DFT results

When Si-site Bi in tantalum silicide (Ta2Si) [I4/mcm, tetragonal] (on 1 of 8 sublattice sites) is calculated with DFT-HSE06, the DOS within ~0.4 eV of EF is 0.458 states/eV per atom.
We ran DFT (LDA) on Ag2CuAsO4 [P1] (remark: doubtful: it includes the strain energy of another functional's geometry) and found that its heat of formation is -0.8 eV atom⁻¹.
We ran DFT-r2SCAN on AuAg3In [R3m] and found that its heat of formation is 0.0 eV atom⁻¹.
When intermetallic Sr6Ga9Al14Zn [C222, orthorhombic] is calculated with HISS, the DOS within ~0.4 eV of EF is 0.189 states/eV per atom.
When PtNiCuRu [Imm2] is calculated with DFT-PBEsol, the crystal density is 13.73 g/cm³, the mean NN distance is 2.529 Å, the lattice parameter a is 3.691 Å, the b-axis lattice constant is 3.808 Å, the unit-cell parameter c is 14.41 Å and the average distance from Cu to its 12 nearest neighbors is 2.607 Å.
We ran DFT-r2SCAN on Cu-site Co in Ag2CuSiS4 [I-4, tetragonal] (on 1 of 4 sublattice sites) and found that its DOS within ~0.4 eV of EF is 0.481 states/eV per atom, its spin polarization P close to the Fermi level is 8.83 %, its total spin moment per cell is 2.342 Bohr magnetons and its max. atomic spin moment ms is 2.247 Bohr magnetons.
We ran r²SCAN+SOC on Sc-site Cu in scandium telluride (ScTe) [P6_3/mmc, hexagonal] (on 1 of 16 sublattice sites) and found that its DOS within ~0.4 eV of EF is 0.602 states/eV per atom.
We ran WC on a (101)-oriented intermetallic PtAu surface [P4/nmm, tetragonal] (d_slab = 10.6 Å) (remark: doubtful: it includes the strain energy of another functional's geometry) and found that its surface energy γ is 1.8 J m⁻².
When a (11-20)-oriented intermetallic BaCuBi surface [P-6m2, hexagonal] (d_slab = 11.6 Å) is calculated with HISS, the calculated energy gap is 0.6 eV.
We ran DFT-PBEsol on Zn-site Cu in cesium gold zinc telluride (CsAuZnTe2) [C2/m, monoclinic] (on 1 of 6 sublattice sites) (remark: doubtful: the moment doesn't fit the electron count, so bands are partly filled on this k-mesh) and found that its total spin moment per cell is 0.668 Bohr magnetons and its max. atomic spin moment ms is 0.114 Bohr magnetons.
We ran r²SCAN+D3(BJ) on N substituting for S (4-fold site) in BiSbOS2 [Cmme] (1 in 12) (remark: doubtful) and found that its ΔE_sub is 3.2 eV.
When the (110) surface of NiAu4Cu5 [P4/mmm] (6.2 Å film) is calculated with PET-OMat-S (machine-learned potential), the surface energy γ is 1.3 J m⁻².
When barium cobalt germanide (Ba2Co5Ge4) [C2/m, monoclinic] is calculated with DFT-PBEsol, the DOS within ~0.4 eV of EF is 0.844 states/eV per atom, the spin polarization P close to the Fermi level is -26.09 % and the max. atomic spin moment ms is 0.991 Bohr magnetons.
When Ga-site Ge in intermetallic Hf6CuGa2 [P-62m, hexagonal] (on 1 of 6 sublattice sites) is calculated with MS1, the DOS within ~0.4 eV of EF is 0.930 states/eV per atom.
When the (100) surface of CdHg4STe4 [Imm2] (6.8 Å film) is calculated with DFT-r2SCAN, the mean NN distance is 2.694 Å, the distance between the top and bottom atomic planes of the slab is 5.087 Å and the minimum atomic pair distance r_min is 2.505 Å.
When Sr3LaTaAl3O12 [Amm2, orthorhombic] is calculated with DFT-HSE06, the DOS within ~0.4 eV of EF is 0.308 states/eV per atom.